{"formula": "BaSrBr2I2", "sg": "Imma, No. 74", "xc": "r2SCAN meta-GGA", "mean distance from Sr to its 9 nearest neighbours [Å]": 3.486}